Computed values

Calculations on HgCd7Te8 (F-43m) with r2SCAN+rVV10 and r2SCAN yield a strongest Raman line of 146 cm-1, a strongest Raman line percent of area of 30, a strongest Raman line efficiency of 220 ×10⁻⁹ per cm per sr, a total Raman efficiency of 740 ×10⁻⁹ per cm per sr and a mean electronic permittivity of 8.12.
Calculations on CuBSe2 (Pna21) with DFT-r2SCAN yield a strongest Raman line of 237 cm-1, a strongest Raman line percent of area of 12, a strongest Raman line efficiency of 360 ×10⁻⁹ per cm per sr, a total Raman efficiency of 3100 ×10⁻⁹ per cm per sr and a mean electronic permittivity of 8.64.
With DFT-r2SCAN, we obtain for Cd2ZnS3 (Imm2) a strongest Raman line of 296 cm-1, a strongest Raman line percent of area of 20, a strongest Raman line efficiency of 66 ×10⁻⁹ per cm per sr, a total Raman efficiency of 320 ×10⁻⁹ per cm per sr and a mean electronic permittivity of 5.51.
Calculations on La3BiO7 (Cmcm) with DFT-r2SCAN yield a strongest Raman line of 606 cm-1, a strongest Raman line percent of area of 52, a strongest Raman line efficiency of 1500 ×10⁻⁹ per cm per sr, a total Raman efficiency of 2900 ×10⁻⁹ per cm per sr and a mean electronic permittivity of 4.59.
With DFT-r2SCAN, we obtain for Rh2UO6 (P4_2/mnm) a strongest Raman line of 728 cm-1, a strongest Raman line percent of area of 68, a strongest Raman line efficiency of 13000 ×10⁻⁹ per cm per sr, a total Raman efficiency of 19000 ×10⁻⁹ per cm per sr and a mean electronic permittivity of 10.30.
Calculations on AgCuAl2S4 (I-42m) with DFT-r2SCAN yield a strongest Raman line of 331 cm-1, a strongest Raman line percent of area of 50, a strongest Raman line efficiency of 710 ×10⁻⁹ per cm per sr, a total Raman efficiency of 1400 ×10⁻⁹ per cm per sr and a mean electronic permittivity of 5.64.
Calculations on BaAl2S4 (Cccm) with r2SCAN+rVV10 and r2SCAN yield a strongest Raman line of 359 cm-1, a strongest Raman line percent of area of 31, a strongest Raman line efficiency of 230 ×10⁻⁹ per cm per sr, a total Raman efficiency of 750 ×10⁻⁹ per cm per sr and a mean electronic permittivity of 4.12.
With DFT-r2SCAN, we obtain for YbClF (P4/nmm) a strongest Raman line of 122 cm-1, a strongest Raman line percent of area of 71, a strongest Raman line efficiency of 400 ×10⁻⁹ per cm per sr, a total Raman efficiency of 570 ×10⁻⁹ per cm per sr and a mean electronic permittivity of 3.84.
Calculations on SrCaGe2N4 (I-4) with DFT-r2SCAN yield a strongest Raman line of 513 cm-1, a strongest Raman line percent of area of 55, a strongest Raman line efficiency of 290 ×10⁻⁹ per cm per sr, a total Raman efficiency of 530 ×10⁻⁹ per cm per sr and a mean electronic permittivity of 5.25.
With DFT-r2SCAN, we obtain for BaAg2SnS4 (I222) a strongest Raman line of 330 cm-1, a strongest Raman line percent of area of 47, a strongest Raman line efficiency of 3700 ×10⁻⁹ per cm per sr, a total Raman efficiency of 8000 ×10⁻⁹ per cm per sr and a mean electronic permittivity of 5.96.
Calculations on Ti3Sn7O20 (Cmmm) with DFT-r2SCAN yield a strongest Raman line of 432 cm-1, a strongest Raman line percent of area of 21, a strongest Raman line efficiency of 100 ×10⁻⁹ per cm per sr, a total Raman efficiency of 480 ×10⁻⁹ per cm per sr and a mean electronic permittivity of 4.79.
Calculations on half-Heusler NbIrGe with DFT-r2SCAN yield a strongest Raman line of 219 cm-1, a strongest Raman line percent of area of 60, a strongest Raman line efficiency of 6900 ×10⁻⁹ per cm per sr, a total Raman efficiency of 11000 ×10⁻⁹ per cm per sr and a mean electronic permittivity of 18.93.